DFT results

Hf₅TaC₂ in P3m1 by HSE06 -> ΔEf -0.50 eV atom⁻¹
La2AsBi in R-3m by r²SCAN -> ΔEf -1.56 eV atom⁻¹
Rh₄InSn₆ in I4̄2m by vdW-DF2 (remark: doubtful: it includes the strain energy of another functional's geometry) -> ΔEf -0.11 eV atom⁻¹
SrMg2AsP in Cmmm by r²SCAN -> ΔEf -1.02 eV atom⁻¹
Ta4CoAl in P4/mcc by LDA (remark: doubtful: it includes the strain energy of another functional's geometry) -> ΔEf -0.19 eV atom⁻¹
NaSr₂O₆I in Fm3̄m by WC -> ΔEf -1.82 eV atom⁻¹
Ru₂Co₃ in Immm by r²SCAN -> ΔEf 0.14 eV atom⁻¹
CsRb₂MgBr₅ in Immm by r²SCAN -> ΔEf -2.03 eV atom⁻¹